Ge(100) (bare, buckled dimers, p(2×2)) vs. SiO2 (amorphous, 4.1 OH nm⁻²), initial uptake of SiH3Cl with no inhibitor, precursor at 10 Pa by transition-state theory on HSE06-D3(BJ)//r2SCAN+rVV10 (no better than guessing on published processes) (remark: r2SCAN+rVV10 missed its lab check on sticking probabilities; first steps on ideal surfaces, not a film's selectivity; one patch of a glass that a learned potential made; the limits are for a further step that takes 1 s or no time; the slab has a lower form; this approach missed its lab check on selectivity) -> lower limit of log10 of the uptake rate on bare Ge over that on SiO2 (400 °C) 4.3, lower limit of log10 of the uptake rate on bare Ge over that on SiO2 (500 °C) 2.4, lower limit of log10 of the uptake rate on bare Ge over that on SiO2 (600 °C) 0.9, upper limit of log10 of the uptake rate on bare Ge over that on SiO2 (400 °C) 6.0, upper limit of log10 of the uptake rate on bare Ge over that on SiO2 (500 °C) 5.2, upper limit of log10 of the uptake rate on bare Ge over that on SiO2 (600 °C) 4.6